Calculated properties

[r2SCAN on HSE06 geometries] 4H-SiC [P63mc], O on C's site next to P on Si's site, 4H polytype, charge +2, spin 1/2, on the hexagonal site of C and the quasi-cubic site of Si, about Cs symmetry: total spin-up minus spin-down population of the C atoms = 0.26 electrons, total spin-up minus spin-down population of the O atoms = 0.09 electrons, total spin-up minus spin-down population of the P atoms = 0.50 electrons, total spin-up minus spin-down population of the Si atoms = 0.16 electrons